When thermal ALD of Ir on Ir(100) from Ir(C2H4)2(acac), then CH3OH (doses: 10 Pa for 2 s then 100 Pa for 10 s, with 5 s purges, acac: acetylacetonate) is calculated with a mean-field microkinetic model on optB88-vdW//rev-vdW-DF2 (worse than guessing on published processes) (remark: this model missed its lab check; the precursor already loosens a ligand as it lands; the model has no sink for the precursor's carbon, so any that stays limits growth; no growth of Ir, with solid C favoured; that may be false, as this functional puts deposition too far uphill), the net number of Ir atoms deposited per unit area per cycle at 100 °C is 0.00 atoms/nm², the net number of Ir atoms deposited per unit area per cycle at 200 °C is 0.00 atoms/nm², the net number of Ir atoms deposited per unit area per cycle at 300 °C is 0.00 atoms/nm² and the net number of Ir atoms deposited per unit area per cycle at 400 °C is 0.00 atoms/nm².